Compound  System  Functional  Remark  Binding energy of the Co 2p3/2 photoemission line (zero at the Fermi level, calibrated using one measured line) [eV]
(111)-oriented CoSi2 with a bare surface ending in the atomic planes Si, Co, Si  surface Co atom (bonded to H and 7 Si; 0.6 Å below the adsorbate-free surface's top heavy atom) beside reacted SiH(NMe2)3 (split into C6H18N3Si (on Co and Si) and H (on Co)), coverage 0.91 per nm²  RPBE ΔSCF on r2SCAN+rVV10 geometries  its lab check passed, but had no case like this; its calibration, in a metal, may not carry over; other products may be lower  778.60
Co(0001) (clean surface)  surface Co atom (bonded to 9 Co, and to Mo of the adsorbate; 0.1 Å below the adsorbate-free surface's top heavy atom) beside reacted MoOCl4 (split into Cl2MoO (on Co) and 2 × Cl (on Co)), coverage 1.19 per nm²  RPBE ΔSCF on r2SCAN+rVV10 geometries  its lab check passed, but had no case like this; its calibration, in a metal, may not carry over; other products may be lower; about the mean of a spin-split line  778.62